[r²SCAN] Ba2PtIrN2 (#47): daylight through a 10 nm film = 54 %
[r2SCAN + spin-orbit coupling] Cu2MnTiS4 (#121): magnetic anisotropy constant = 0.0081 MJ/m³, magnetic anisotropy energy = 0.0078 meV per magnetic atom